tin telluride (SnTe) (Pnma, No. 62)
functional: PET-MAD-S 1.6 (machine-learned potential)
remark: doubtful: it includes the strain energy of another functional's geometry
E_form: -0.3 eV per atom
lab value: SnTe (cubic, Fm-3m): formation enthalpy = -61 kJ/mol

intermetallic TiNb₂Mo₃ (Cmm2, No. 35)
functional: HSE06
theoretical band gap: 0.0 eV

intermetallic Ta₂Co₃Ni₃Al₄ (I4/mmm, No. 139)
functional: LAK
average DOS within approximately ±0.4 eV of the Fermi level: 0.642 states/eV per atom

ZrWN (P4/nmm), P substituting for N, 1 in 8
functional: MS0
average DOS within approximately ±0.4 eV of the Fermi level: 0.802 states/eV per atom

aluminum molybdenum oxide (Al₂MoO₆) (P4₂/mnm, No. 136), (001) facet, t_film = 8.6 Å
functional: PET-MAD-S 1.6 (machine-learned potential)
surface energy γ: 1.5 J m⁻²

InAlSe2 (I4/mcm), (100) surface, 12.2 Å film
functional: MACE-MPA-0 (machine-learned potential)
surface energy γ: 0.1 J m⁻²

intermetallic Ca₂Ga₃Al, slab model of the (010) surface, roughly 9 angstroms thick, using the ordered phase's crystallographic axes, outermost aluminum atoms replaced by indium
functional: r²SCAN
workfunction: 3.8 eV

CsC₂O₂ (C2/m, No. 12), neutral interstitial H, 40-site supercell, all Δμ = 0 relative to the elemental phases
functional: WC
remark: doubtful: it includes the strain energy of another functional's geometry
formation energy E_f: 1.3 eV

lanthanum yttrium indium telluride (La₂YIn₃Te₆) (C2/m, No. 12), (010) facet, t_film = 6.7 Å
functional: HSE06
electron affinity (EA): 3.3 eV

La2YGaN (P4/mmm), neutral Ga-on-La antisite, 30-atom cell, from the pure elements
functional: HSE06
remark: doubtful: it includes the strain energy of another functional's geometry
formation energy E_f: 2.4 eV

TiTa2W4 (C2/m), (001) surface, 21.3 Å film
functional: PBEsol
theoretical band gap: 0.0 eV

Sr3Pt8Zn (Cm), neutral Sr vacancy (next to 12 Pt and 4 Sr), 36-atom cell, from the pure elements
functional: HSE06
remark: doubtful: it includes the strain energy of another functional's geometry
formation energy E_f: 3.0 eV

Fe2Zr2CSi2 (C2/m), (100) surface, 11.9 Å film
functional: PBEsol
theoretical band gap: 0.0 eV

HfZrSbAs (P6₃mc, No. 186), neutral vacancy on the Sb sublattice, 32-atom simulation cell
functional: r²SCAN
average DOS within approximately ±0.4 eV of the Fermi level: 0.390 states/eV per atom

Sc₄IrCuAuIn (P2/m, No. 10)
functional: LDA
remark: doubtful: it includes the strain energy of another functional's geometry
E_form: -0.7 eV per atom

Hf₄AlC₂Se (P6̄m2, No. 187), S at the Se position, 1 out of 4
functional: r²SCAN
ΔE_sub: -0.8 eV

Zn₇S₂Se₅ (Cm, No. 8), neutral vacancy on the Se sublattice (site 5 of 5), 42-atom simulation cell
functional: HSE06
theoretical maximum bandgap in the neighbourhood of the Fermi energy: 2.379 eV
theoretical electronic gap between occupied and empty levels: 2.379 eV

(110)-oriented Cu₂CdSiS₂Se₂ surface (Fmm2, No. 42), t_film = 13.9 Å
functional: HISS
electron affinity (EA): 4.7 eV

RhNi4 (I4/m), (110) surface, 11.9 Å film
functional: r2SCAN+rVV10
total magnetic moment per atom: 0.8 μ_B/atom

tantalum tungsten vanadium sulfide (TaWV₂S₈) (Pmm2, No. 25), neutral Ta-on-vanadium antisite (site 2 of 2), 24-atom simulation cell
functional: rVV10
average nearest-neighbor outward relaxation at the defect site: 0.070 Å
greatest distance moved by any host atom: 0.071 Å

zirconium titanium germanide (ZrTi₃Ge₂) (I4mm, No. 107), neutral vacancy on the Zr sublattice, 30-site supercell, all Δμ = 0 relative to the elemental phases
functional: WC
remark: doubtful: it includes the strain energy of another functional's geometry
formation energy E_f: 4.1 eV

Ba₂SbSnP (P2₁/m, No. 11)
functional: HSE06
theoretical minimum vertical band gap: 0.883 eV

Sn₃Ge₃Se₂Te₄ (P1, No. 1), neutral vacancy on the Te sublattice (site 3 of 4), 24-site supercell, all Δμ = 0 relative to the elemental phases
functional: HSE06
remark: doubtful: it includes the strain energy of another functional's geometry
formation energy E_f: 2.1 eV

barium platinum silicide (BaPt₄Si₄), slab model of the (100) surface, roughly 13 angstroms thick, using the ordered phase's crystallographic axes, outermost platinum atoms replaced by iridium
functional: HISS+SOC
theoretical band gap: 0.0 eV